Computed values

r2SCAN+rVV10 predicts that zinc blende AlN co-doped with 16.7% Ca and 16.7% Ge on the cation sites (stress-free, one quasi-random Al32Ca8Ge8N48 cell) has an average Bader charge of Al of 2.48 e, an average Bader charge of Ge of 2.00 e, an average Bader charge of Ca of 1.43 e and an average Bader charge of N of -2.23 e.